crystal, system, method, remark, result
polar orthorhombic (Pca21) HfO₂ with Ca on 9.38% of the cation sites and compensating vacancies on 4.69% of the O sites, "fully relaxed, single Hf₂₉Ca₃O₆₁ SQS", PBEsol, not checked against measurements; the polar phase is strongly distorted; a more distorted form of the stress-free polar phase is lower, cell parameter a 5.191 Å; unit-cell dimension along the b axis 5.058 Å; c-axis lattice parameter 5.098 Å
Al-doped anatase TiO₂ with 2 Al substituting for Ti and 1 oxygen vacancy per 8 formula units, "lowest arrangement found, (001) film at +2% biaxial strain, space group P-1, the ideal anatase cell's axes a ≤ b", r2SCAN+rVV10, not checked against measurements, lattice parameter along the a axis 3.472 Å; length of lattice vector b 3.695 Å; c-axis lattice constant 10.172 Å; V per formula unit 31.94 Å3; largest departure of a unit-cell angle from 90° 11.4 deg
"layered hexagonal Al₀.₇₅Sc₀.₂₅N doped with 8.33 cat% B, held flat", "Al₃₂Sc₁₂B₄N₄₈ SQS supercell, one configuration, coherent with wurtzite (0001) at +2% biaxial strain", PBEsol, not checked against measurements, cell parameter a 3.275 Å; c-axis lattice parameter 4.429 Å
"(Mg, Si)-codoped w-GaN with Mg on 16.7% and Si on 16.7% of cation sites", "(0001) film, equibiaxial strain -2%, one SQS realization, cell contents Ga₃₂Mg₈Si₈N₄₈", PBEsol, not checked against measurements, cell parameter a 3.108 Å; c-axis lattice parameter 5.194 Å
w-ZnO:Sr with Sr at 16.7% of cation sites, "fully relaxed, single Zn₄₀Sr₈O₄₈ SQS", HSE06, not checked against measurements, cell parameter a 3.367 Å; c-axis lattice parameter 5.329 Å
8-formula-unit SrTiO₃ perovskite supercell with 1 La substituted for Sr and 1 Sc for Ti, "one quasi-random cell, stress-free, space group R3, pseudocubic axes a ≤ b ≤ c", r2SCAN+rVV10, not checked against measurements, lattice parameter along the a axis 3.919 Å; length of lattice vector b 3.919 Å; c-axis lattice constant 3.919 Å; V per formula unit 60.17 Å3; mean octahedron–anion–octahedron bond angle 167.7 deg; largest departure of a unit-cell angle from 90° 0.1 deg
w-Al₀.₇₅Sc₀.₂₅N with 18.8% Ge and 6.25% compensating vacancies on the cation sublattice, "fully relaxed, single Al₂₄Sc₁₂Ge₉N₄₈ SQS", LDA, not checked against measurements, cell parameter a 3.234 Å; c-axis lattice parameter 4.915 Å
"Pca21-phase HfO₂ with scandium on 6.25% of its cation sites, 1.56% of its O sites vacant to compensate and a further 3.12% vacant without compensation", "fully relaxed, single Hf₃₀Sc₂O₆₁ SQS", PBEsol, not checked against measurements, cell parameter a 5.219 Å; unit-cell dimension along the b axis 5.012 Å; c-axis lattice parameter 5.037 Å